formula & symmetry & system & experiment & functional & remark & result \\
\hline
As1 Fe1 Si1 & #216 & - & - & PBE & doubtful & DOS within ~0.4 eV of E$_{F}$ 0.721 states/eV per atom \\
orthorhombic nickel monogermanide & - & point defect Al$_{\mathrm{Ge}}$, 1 in 16 & - & PBE & - & DOS within ~0.4 eV of E$_{F}$ 0.331 states/eV per atom \\
Co4 Ge1 Si5 Zr6 & #8 & - & - & PBEsol & - & DOS within ~0.4 eV of E$_{F}$ 0.755 states/eV per atom \\
C1 Ge5 & #2 & neutral point defect V$_{\mathrm{Ge}}$ (site 2 of 5), 24-atom cell & - & WC & - & DOS within ~0.4 eV of E$_{F}$ 0.222 states/eV per atom \\
Ge5 Sn3 & #6 & point defect Sb$_{\mathrm{Sn}}$ (site 6 of 6), 16.7% Sb & - & r2SCAN & - & DOS within ~0.4 eV of E$_{F}$ 0.245 states/eV per atom \\
Sb3 Si1 Zr5 & #193 & point defect Sn$_{\mathrm{Sb}}$, 8.33% Sn & - & PBE & - & DOS within ~0.4 eV of E$_{F}$ 0.432 states/eV per atom \\
In4 N1 P2 Sb1 & #25 & point defect Sn$_{\mathrm{In}}$ (next to 2 N), 6.25% Sn & - & PBE & - & DOS within ~0.4 eV of E$_{F}$ 0.185 states/eV per atom \\
Pt4 S4 Se3 Te1 & #1 & neutral point defect S$_{\mathrm{Se}}$ (site 3 of 3), 24-atom cell & - & rev-vdW-DF2 & - & DOS within ~0.4 eV of E$_{F}$ 0.211 states/eV per atom \\
Hf1 N5 Ti2 Zr2 & #166 & point defect C$_{\mathrm{N}}$ (next to 6 Ti), 20% C & - & PBEsol & - & DOS within ~0.4 eV of E$_{F}$ 0.324 states/eV per atom \\
Ca1 O4 Pd3 & #223 & point defect F$_{\mathrm{O}}$, 1 in 16 & - & PBE & - & DOS within ~0.4 eV of E$_{F}$ 0.216 states/eV per atom \\
N2 Ti1 Zr1 & #166 & - & - & LDA & - & DOS within ~0.4 eV of E$_{F}$ 0.383 states/eV per atom \\
Hf1 Se10 Ti4 & #164 & - & - & optB88-vdW & - & DOS within ~0.4 eV of E$_{F}$ 0.285 states/eV per atom \\
C3 Ta3 Ti1 & #160 & point defect P$_{\mathrm{C}}$ (site 1 of 3), 16.7% P & - & LDA & - & DOS within ~0.4 eV of E$_{F}$ 0.403 states/eV per atom \\
niobium(II) oxide & #221 & point defect Se$_{\mathrm{O}}$, 1 in 12 & - & PBE & - & DOS within ~0.4 eV of E$_{F}$ 0.435 states/eV per atom \\
Ga4 In2 P3 Sb3 & #25 & point defect Sn$_{\mathrm{In}}$, 1 in 4 & - & r²SCAN+SOC & doubtful & DOS within ~0.4 eV of E$_{F}$ 0.155 states/eV per atom \\
Al6 Ir1 Ni2 Ru3 & #99 & - & - & PBEsol & - & DOS within ~0.4 eV of E$_{F}$ 0.377 states/eV per atom \\
Ge2 La2 Pt1 Zn1 & #187 & neutral point defect V$_{\mathrm{Pt}}$, 24-atom cell & - & PBEsol & - & DOS within ~0.4 eV of E$_{F}$ 0.665 states/eV per atom \\
Bi1 Sb1 V3 & #166 & - & - & PBEsol & - & DOS within ~0.4 eV of E$_{F}$ 0.935 states/eV per atom; mixing energy relative to V$_{3}$Sb$_{2}$ and V$_{3}$Bi$_{2}$ in the R$\bar{3}$m structure 21.09 meV per atom \\
C2 Ge1 Si9 & #6 & - & - & PBE & - & DOS within ~0.4 eV of E$_{F}$ 0.086 states/eV per atom \\
tantalum disulphide & - & free-standing 2D crystal & - & PBE & - & DOS within ~0.4 eV of E$_{F}$ 0.444 states/eV per atom \\
SnPt2Se6 & P-3m1 & neutral Se vacancy (site 1 of 3), 36-atom cell & - & LDA & doubtful: the average over energy may be far from the value at the Fermi level itself, and can even change the other way & DOS within ~0.4 eV of E$_{F}$ 0.234 states/eV per atom \\
Se4 Ta1 W1 & #187 & - & - & LDA & - & DOS within ~0.4 eV of E$_{F}$ 0.372 states/eV per atom \\
omega-phase titanium & - & neutral point defect H$_{\mathrm{i}}$, 36-atom cell & - & PBEsol & - & DOS within ~0.4 eV of E$_{F}$ 1.102 states/eV per atom \\
Co1 Hf2 Ni3 Si4 & #21 & - & - & PBEsol & - & DOS within ~0.4 eV of E$_{F}$ 0.570 states/eV per atom; electron spin polarization in an energy window around E$_{F}$ -0.49 %; maximum atom-resolved spin moment 0.475 μB \\
Co2 Fe5 Ni3 & #123 & point defect Zn$_{\mathrm{Fe}}$ (next to 8 Co and 4 Fe), 20% Zn & - & AM05 & - & DOS within ~0.4 eV of E$_{F}$ 1.071 states/eV per atom; electron spin polarization in an energy window around E$_{F}$ -27.44 %; net μ$_{spin}$ per cell 14.19 μB; maximum atom-resolved spin moment 2.603 μB \\
L12 Fe$_{3}$Ga & #221 & - & Fe3Ga (Fm-3m): ordered moment = 2.18 μB (for Fe, 298 K, site D) & LDA & - & DOS within ~0.4 eV of E$_{F}$ 0.797 states/eV per atom; electron spin polarization in an energy window around E$_{F}$ -18.69 %; maximum atom-resolved spin moment 2.178 μB \\
Na2CdPb & F-43m & Ga substituting for Cd, 1 in 8 & - & r2SCAN & - & DOS within ~0.4 eV of E$_{F}$ 0.192 states/eV per atom \\
Hf3TiN4 & Pmm2 & neutral Hf vacancy (site 1 of 3), 32-atom cell & - & r2SCAN & - & DOS within ~0.4 eV of E$_{F}$ 0.280 states/eV per atom \\
C2 Nb1 Si1 & #186 & - & - & PBE & - & DOS within ~0.4 eV of E$_{F}$ 0.410 states/eV per atom \\
CuZn & R-3m & In substituting for Zn, 1 in 16 & - & r2SCAN & - & DOS within ~0.4 eV of E$_{F}$ 0.256 states/eV per atom \\
Ba1 Cs1 & #221 & - & - & LDA & - & DOS within ~0.4 eV of E$_{F}$ 1.689 states/eV per atom; enthalpy of mixing ΔH$_{mix}$ with respect to pure Im$\bar{3}$m barium and Im$\bar{3}$m cesium 232.4 meV per atom \\
Ti$_{2}$CSn MAX phase & - & point defect B$_{\mathrm{C}}$, under +1.6% of biaxial strain in the (0001) plane (on the ordered crystal's own axes), 12.5% B & - & r2SCAN & - & DOS within ~0.4 eV of E$_{F}$ 0.446 states/eV per atom \\